crystal & symmetry & system & method & remark & result \\
\hline
orthorhombic Pt5PdCo4Ni2 & Imm2 & - & PET-OMat-S (machine-learned potential) & - & volume per atom 13 Å^3/atom \\
rhombohedral In2CoNiSb2 & R3m & - & rev-vdW-DF2 & doubtful: it includes the strain energy of another functional's geometry & formation energy per atom -0.1 eV/atom \\
cubic La4Si3 & I-43d & neutral silicon vacancy (VSi), simulation box of 28 atoms & HSEsol & - & average DOS within approximately ±0.4 eV of the Fermi level 0.583 states/eV per atom \\
(001)-oriented monoclinic Hf2TiC2 surface & C2/m & 11.7 Å slab & r2SCAN meta-GGA & - & specific surface energy 2.2 J/m² \\
FePt3Cu4 & P-1 & - & EAM (force field) & - & volume per atom 12 Å^3/atom \\
(101)-oriented tetragonal Sc3Co2Zn surface & P4/mmm & 5.9 Å slab & MACE-MPA-0 (machine-learned potential) & - & specific surface energy 1.6 J/m² \\
(10-10)-oriented hexagonal ZrCoC surface & P-62m & 5.1 Å slab & r²SCAN+SOC & - & net magnetic moment μ 0.3 Bohr magnetons per atom \\
(100)-oriented monoclinic CoPt3Ni2 surface & C2/m & 19.4 Å slab & r2SCAN meta-GGA & - & average DOS within approximately ±0.2 eV of the Fermi level 0.899 states/eV per atom; spin polarization near the Fermi level -59.14 %; maximum local spin moment 2.192 μB \\
monoclinic Ta2WGe3Si3 & C2 & neutral antisite silicon on the germanium sublattice (SiGe) (14-fold site), simulation box of 27 atoms & r2SCAN meta-GGA & - & average DOS within approximately ±0.4 eV of the Fermi level 0.272 states/eV per atom \\
tetragonal Pt6AuSn & P4/mmm & - & r2SCAN meta-GGA & - & average DOS within approximately ±0.4 eV of the Fermi level 0.841 states/eV per atom \\
monoclinic CaTiGeO5 & C2/c & bismuth substituting for germanium (BiGe), 1-in-4 replacement & AM05 & - & total spin magnetic moment of the cell 0.999 μB; maximum local spin moment 0.231 μB \\
NaLa2TlSe3S & Pm & - & HSE06 hybrid DFT & - & volume per atom 30 Å^3/atom \\
tetragonal TaWMo3 & I4mm & - & HSE06 hybrid DFT & - & formation energy per atom -0.1 eV/atom \\
monoclinic Mg7ZnO8 & Cm & neutral magnesium vacancy (VMg) (site 6 of 7), simulation box of 32 atoms & r2SCAN meta-GGA & - & total spin magnetic moment of the cell 2 μB; maximum local spin moment 0.524 μB \\
monoclinic Ga2TeSe & P2/m & - & SCAN+rVV10 & - & hole conductivity effective mass (directional harmonic mean) 0.193 m_0 \\
Y2Te3 & Fddd & (001) surface, 12.9 Å film & DFT-LDA & - & ionization energy 5.2 eV \\
monoclinic In4Pb3GeTe4 & Pm & - & DFT-LDA & doubtful: it includes the strain energy of another functional's geometry & formation energy referenced to the R-3m phases of InGeTe and InPbTe 2.746 meV atom⁻¹ \\
MgGaAs & C2 & (100) surface, 11.1 Å film & HSE06 hybrid DFT & - & E_vac − E_CBM 4.1 eV \\
In4Ga3Sb7 & Cm & neutral Sb-on-Ga antisite (site 1 of 3), 42-atom cell & SOGGA & doubtful & total spin magnetic moment of the cell 0.445 μB; maximum local spin moment 0.046 μB \\
cubic FePt6Cu & Fm-3m & neutral iron vacancy (VFe), 32-atom host supercell, chemical potentials taken from the elemental phases & GGA-PBEsol & not the ground state & defect formation enthalpy ΔH_f 1.5 eV \\
NaZr2AsTe2 & R-3m & (11-20) surface, 7.9 Å film & GGA-PBEsol & - & average DOS within approximately ±0.2 eV of the Fermi level 0.458 states/eV per atom \\
HfNb2CN2 & I4mm & F substituting for C, 1 in 5 & r2SCAN meta-GGA & - & average DOS within approximately ±0.4 eV of the Fermi level 0.336 states/eV per atom \\
monoclinic Mo4S5Se2Te & Pm & free-standing 2D crystal, 2 monolayers & HSE06+D3 & - & calculated lowest direct bandgap 1.607 eV \\
(11-20)-oriented rhombohedral Ba2AuP surface & R3m & 9.1 Å slab & DFT-LDA & - & E_vac − E_CBM 2.3 eV \\